[DFT (PBEsol)] Mg4PdAg2 (space group R-3m): volume = 18.8 Å³/atom
[DFT (r2SCAN)] In2GeS4 (space group I-4m2): volume = 21.6 Å³/atom
[DFT (PBEsol)] Cs2RbAuF6 (space group Fm-3m): volume = 21.1 Å³/atom
[DFT (PBEsol)] Sc5IrIn4 (space group P4/mmm), -1% biaxial strain in the (001) plane: volume = 20.5 Å³/atom